Computed values

crystal & symmetry & case & theory & remark & work function [eV] \\
\hline
PoSe$_{3}$(001) surface & Im$\bar{3}$m, #229 & 17.6 Å thick & r²SCAN & doubtful: the k-mesh, or the interpolation on it, may be too coarse & 5.32 \\
LaAg2Zn & R-3m & (10-10) surface, 7.9 Å film & PBEsol & - & 3.41 \\
SrPd4Si2 & P42/mnm & (001) surface, 7.5 Å film & HSE12s & - & 3.46 \\
AgNi$_{2}$Si & - & (110)-oriented film, ca. 8 Å thick, in the ordered crystal's own setting & PBEsol & - & 4.64 \\
RuSi$_{3}$Th(100) surface & I4mm, #107 & 8.4 Å thick & MS1 & - & 3.94 \\
Ag$_{3}$Pt$_{2}$ & - & (110)-oriented film, parent-cubic {210} orientation, thickness of about 9 Å, with replacement of the outermost silver by copper & HSE06 & - & 4.87 \\
CGa$_{6}$Hf$_{10}$(10$\bar{1}$1) surface & P$\bar{3}$1m, #162 & 8.7 Å thick & r²SCAN & - & 3.59 \\
rhodium diantimonide(001) surface & P2$_{1}$/c, #14 & 12.0 Å thick & LDA & - & 4.77 \\
InMgNi(010) surface & Pnma, #62 & 10.7 Å thick & PBEsol & - & 4.02 \\
TlSe-type GaInSe$_{2}$(100) surface & - & 12.1 Å thick & r²SCAN+D3(BJ)-ATM & - & 5.16 \\
Ta$_{2}$W(001) surface & Cmcm, #63 & 9.2 Å thick & mBEEF & - & 4.87 \\
Mo2AsS2 & P21/m & (110) surface, 11.2 Å film & r²SCAN+SOC & doubtful: the cell's symmetry or starting geometry may have kept it from a lower structure & 3.80 \\